Calculated properties

Ti12BCSi4 (space group P-62m) was studied in DFT (LDA) (remark: doubtful: it includes the strain energy of another functional's geometry), where its formation energy referenced to the P-62m phases of Ti6BSi2 and Ti6CSi2 equals -3.324 meV atom⁻¹.